gas-phase ion-pair formation e⁻ + AlH2(OtBu) → AlH(OtBu)⁺ (rearranged) + H⁻ + e⁻; B2GP-PLYP-D3(BJ)//ωB97X-D3(BJ) (remark: not checked against measurements); thermodynamic threshold energy at 0 K: 9.59 eV
e + GeOF → F + GeO+ + 2e (dissociative ionization, gas phase); PBE0-D3(BJ)//ωB97X-D3(BJ) (remark: not checked against measurements); thermodynamic threshold energy at 0 K: 13.39 eV
dissociative attachment process e + AsI3 → I + AsI2⁻ in the gas phase; CCSD(T)//ωB97X-D3(BJ) (remark: not checked against measurements; a ground state's spin is unsure); thermodynamic threshold energy at 0 K: -0.34 eV
the gas-phase dissociative ionization e⁻ + SeMe → Se + CH3⁺ + 2 e⁻; PBE0-D3(BJ)//ωB97X-D3(BJ) (remark: not checked against measurements); thermodynamic threshold energy at 0 K: 12.73 eV
gas-phase ion-pair formation e⁻ + W(NtBu)(NMe2) → W(NMe2)⁻ + NtBu⁺ (rearranged) + e⁻; PBE0-D3(BJ)//ωB97X-D3(BJ) (remark: not checked against measurements; a ground state's spin is unsure); thermodynamic threshold energy at 0 K: 10.86 eV
dissociative attachment process e + RuH2(PF3)3 → H + RuH(PF3)3⁻ in the gas phase; PBE0-D3(BJ)//ωB97X-D3(BJ) (remark: not checked against measurements); thermodynamic threshold energy at 0 K: 0.15 eV
dissociative attachment process e + RuF2Cl2 → F + RuFCl2⁻ in the gas phase; CCSD(T)//ωB97X-D3(BJ) (remark: not checked against measurements; a large triples correction; a ground state's spin is unsure); thermodynamic threshold energy at 0 K: -0.49 eV
the gas-phase dissociative ionization e⁻ + Sn(iPr)(NMe2) → Sn(iPr) + NMe2⁺ + 2 e⁻; B2GP-PLYP-D3(BJ)//ωB97X-D3(BJ) (remark: not checked against measurements; a ground state's spin is unsure; the ion is taken intact, though it has a lower isomer); thermodynamic threshold energy at 0 K: 11.60 eV
electron-impact cracking of Mo(CO)5(OH2) gas to Mo(CO)5⁺ + H2O + 2e⁻; ωB97M-V//ωB97X-D3(BJ) (remark: not checked against measurements; far from the other functionals); thermodynamic threshold energy at 0 K: 8.60 eV
the gas-phase dissociative ionization e⁻ + MeCH=NH → CH3CHN + H⁺ + 2 e⁻, parent molecule: ethanimine; ωB97M-V//ωB97X-D3(BJ); thermodynamic threshold energy at 0 K: 17.24 eV
gas-phase dissociative ionization e⁻ + InMe2(OiPr) → InMe(OiPr) + CH3⁺ + 2 e⁻; B2GP-PLYP-D3(BJ)//ωB97X-D3(BJ) (remark: not checked against measurements); thermodynamic threshold energy at 0 K: 12.33 eV
non-resonant production of the fragment ion pair Ru⁻ + N2⁺ by electron impact on gaseous Ru(N2); B2GP-PLYP-D3(BJ)//ωB97X-D3(BJ) (remark: not checked against measurements; an atom's spin-orbit lowering may be too small); thermodynamic threshold energy at 0 K: 15.43 eV
Ca⁺ production in the gas phase through e⁻ + CaCl → Ca⁺ + Cl + 2e⁻; PBE0-D3(BJ)//ωB97X-D3(BJ) (remark: not checked against measurements); thermodynamic threshold energy at 0 K: 10.31 eV
gas-phase dissociative electron attachment e⁻ + AlH(NHtBu) → AlH + NHtBu⁻; CCSD(T)//ωB97X-D3(BJ) (remark: not checked against measurements); thermodynamic threshold energy at 0 K: 1.99 eV
gas-phase ion-pair formation e⁻ + InH(OtBu) → In(OtBu)⁺ + H⁻ + e⁻; r2SCAN-D4//ωB97X-D3(BJ) (remark: not checked against measurements); thermodynamic threshold energy at 0 K: 8.41 eV
the gas-phase ion-pair formation e⁻ + CdI → Cd⁺ + I⁻ + e⁻; B2GP-PLYP-D3(BJ)//ωB97X-D3(BJ) (remark: not checked against measurements); thermodynamic threshold energy at 0 K: 6.92 eV
OH⁺ + IrO2(OH) + 2e⁻ fragmentation channel of gas-phase IrO2(OH)2 under electron impact; B2GP-PLYP-D3(BJ)//ωB97X-D3(BJ) (remark: not checked against measurements); thermodynamic threshold energy at 0 K: 14.28 eV
the gas-phase dissociative electron attachment e⁻ + SiFBr2 → SiFBr⁻ + Br; ωB97M-V//ωB97X-D3(BJ) (remark: not checked against measurements); thermodynamic threshold energy at 0 K: 1.03 eV
gas-phase dissociative ionization e⁻ + AlMeEt → AlEt⁺ + CH3 + 2 e⁻; B2GP-PLYP-D3(BJ)//ωB97X-D3(BJ) (remark: not checked against measurements); thermodynamic threshold energy at 0 K: 9.28 eV
dipolar dissociation (DD) channel e⁻ + IrH2Cl → Cl⁻ + [IrH2]⁺ + e⁻ (gas phase); PBE0-D3(BJ)//ωB97X-D3(BJ) (remark: not checked against measurements); thermodynamic threshold energy at 0 K: 8.67 eV
gas-phase negative ion formation via e⁻ + RuF5 → RuF4 + F⁻; B2GP-PLYP-D3(BJ)//ωB97X-D3(BJ) (remark: not checked against measurements); thermodynamic threshold energy at 0 K: -0.76 eV
H2O⁺ + TiCl4 + 2e⁻ fragmentation channel of gas-phase TiCl4(OH2) under electron impact; r2SCAN-D4//ωB97X-D3(BJ) (remark: not checked against measurements); thermodynamic threshold energy at 0 K: 12.68 eV
gas-phase dissociative ionization e⁻ + BMe3(OH2) → BMe2(OH2)⁺ + CH3 + 2 e⁻; PBE0-D3(BJ)//ωB97X-D3(BJ) (remark: not checked against measurements); thermodynamic threshold energy at 0 K: 8.77 eV
gas-phase dissociative ionization e⁻ + GaH2(NMe2) → GaH2 + NMe2⁺ + 2 e⁻; PBE0-D3(BJ)//ωB97X-D3(BJ) (remark: not checked against measurements; a ground state's spin is unsure; the ion is taken intact, though it has a lower isomer); thermodynamic threshold energy at 0 K: 11.98 eV
gas-phase dissociative ionization e⁻ + Ir(NMe2)3 → Ir(NMe2)2 + NMe2⁺ + 2 e⁻; r2SCAN-D4//ωB97X-D3(BJ) (remark: not checked against measurements; a ground state's spin is unsure; the ion is taken intact, though it has a lower isomer); thermodynamic threshold energy at 0 K: 11.51 eV
gas-phase dissociative ionization e⁻ + Nb(NtBu)F2 → Nb(NtBu)F⁺ + F + 2 e⁻; r2SCAN-D4//ωB97X-D3(BJ) (remark: not checked against measurements); thermodynamic threshold energy at 0 K: 13.23 eV
gas-phase ion-pair formation e⁻ + [AlMe2(OiPr)]2 → AlMe2(OiPr)⁺ + AlMe2(OiPr)⁻ + e⁻; PBE0-D3(BJ)//ωB97X-D3(BJ) (remark: not checked against measurements); thermodynamic threshold energy at 0 K: 11.34 eV
e + MoO(OH)2 → O + Mo(OH)2+ + 2e (dissociative ionization, gas phase); B2GP-PLYP-D3(BJ)//ωB97X-D3(BJ) (remark: not checked against measurements; a ground state's spin is unsure); thermodynamic threshold energy at 0 K: 13.86 eV
dissociative attachment process e + SnBr3I → I + SnBr3⁻ in the gas phase; CCSD(T)//ωB97X-D3(BJ) (remark: not checked against measurements); thermodynamic threshold energy at 0 K: -1.72 eV
the gas-phase dissociative electron attachment e⁻ + OsH3 → OsH2 + H⁻; B2GP-PLYP-D3(BJ)//ωB97X-D3(BJ) (remark: not checked against measurements); thermodynamic threshold energy at 0 K: 2.42 eV
the gas-phase dissociative electron attachment e⁻ + CuCl(NMe3) → Cu(NMe3)⁻ (as loosely held pieces) + Cl; r2SCAN-D4//ωB97X-D3(BJ) (remark: not checked against measurements); thermodynamic threshold energy at 0 K: 4.44 eV
gas-phase dissociative ionization e⁻ + SeMe(iPr) → Se(iPr)⁺ + CH3 + 2 e⁻; ωB97M-V//ωB97X-D3(BJ) (remark: not checked against measurements); thermodynamic threshold energy at 0 K: 11.16 eV